Computed values

At the PBEsol level, Ca3WO6 (C2/m) (+1.5% uniaxial strain along [100]) shows a strain-induced change in total energy of 1.694 meV atom⁻¹ and a σ (uniaxial, tension positive) of 2.784 GPa.

At the HSE06 level, Mg3ZnSe2Te2 (Amm2) shows a calculated lowest direct bandgap of 2.364 eV.

At the r²SCAN level, LaYCN2O2 (P3m1) (external pressure of 10 GPa) shows a calculated energy band gap of 4.31 eV.

At the HSE06 level, Cu2ZnHfS4 (I-42m) shows a calculated lowest direct bandgap of 2.404 eV.

According to LDA, GeSi5 (I-4m2) (uniaxial [001] strain of -2.4%) has a calculated lowest direct bandgap of 0.226 eV.

At the PBEsol on HSE06 bands+SOC level, Mg2HgP2 (P3m1) shows a spherically averaged electron mobility μn (300 K) of 247.2 cm² V⁻¹ s⁻¹, a μn (⊥ c, T = 300 K) of 235.1 cm² V⁻¹ s⁻¹, a 300 K electron mobility along the crystallographic c-axis of 271.5 cm² V⁻¹ s⁻¹, a μp at 300 K (isotropic average) of 41.45 cm² V⁻¹ s⁻¹, a basal-plane hole mobility at 300 K of 47.89 cm² V⁻¹ s⁻¹ and a hole mobility along the c axis at 300 K of 28.58 cm² V⁻¹ s⁻¹.

According to r²SCAN, Hg2GeTe4 (I-4) has a heat of formation of -0.15 eV/atom.

At the PBEsol level, RbCdIrBr4Cl2 (C2) (+2.4% biaxial strain in the (100) plane) shows a strain-induced change in total energy of 2.269 meV atom⁻¹ and an average in-plane stress (tensile positive) of 0.461 GPa.

According to PET-OMat-S (machine-learned potential), SrZrAu2 (P4/mmm) has a Voigt–Reuss–Hill shear modulus of 23.98 GPa, a modulus of elasticity (Hill average) of 63.98 GPa, an elastic stiffness constant C11 of 86.54 GPa, an elastic stiffness constant C12 of 55.67 GPa, an elastic stiffness constant C13 of 44.75 GPa and an elastic stiffness constant C33 of 116.1 GPa.

At the r²SCAN+rVV10 level, TaNb2Rh3 (P4/mmm) shows a volume of 15.5 Å³ per atom.

According to PBEsol, CaLa2SnO6 (R3) has an elastic stiffness constant C13 of 66.94 GPa, an elastic stiffness constant C33 of 105.0 GPa, an elastic stiffness constant C44 of 55.97 GPa, a Poisson's ratio (Hill) of 0.287, a longitudinal sound speed in the polycrystalline material of 5.364 km s⁻¹ and a transverse sound velocity vt of the polycrystalline aggregate of 2.933 km s⁻¹.

At the PBEsol level, Ir2Al3 (P-3m1) shows a lowest optical-branch frequency at the BZ center (negative for an imaginary mode) of 130.8 cm^-1.